Calculated properties

| compound | system | theory | remark | molecular desorption activation energy from the local Arrhenius slope at 250 °C [eV] | log10[k_des,mol (s⁻¹)] at 150 °C | log10[k_des,mol (s⁻¹)] at 250 °C | log10[k_des,mol (s⁻¹)] at 350 °C | log10[k_des,mol (s⁻¹)] at 450 °C |
|---|---|---|---|---|---|---|---|---|
| amorphous TiO2 surface bearing 4.1 OH groups per nm² | tricarbonyl(cycloheptatriene)molybdenum adsorbed, lateral cell area: 1.46 nm² | transition-state theory on optB88-vdW//r²SCAN+rVV10 | not checked against measurements; one patch of a glass that a learned potential made | 1.08 | 5.5 | 8.0 | 9.6 | 10.8 |